DFT results

Ta2ReSeS5 [Cm] by r2SCAN+rVV10 => density of states at the Fermi level with spin-orbit coupling 0.35 per eV per atom
Co2PdPt6 [C2/m] by r²SCAN => mean Co Bader volume 10.0 Å3, mean Pd Bader volume 14.1 Å3, mean Pt Bader volume 16.1 Å3
YFeCo2 [R-3m] by r²SCAN => ⟨q_Bader⟩(Y) 1.53 e, ⟨q_Bader⟩(Fe) -0.21 e, ⟨q_Bader⟩(Co) -0.66 e
Nb5VRu2 [I4/mmm] by r²SCAN => (ρλ)_max (worst transport axis) 12.0 ×10⁻¹⁶ Ω m²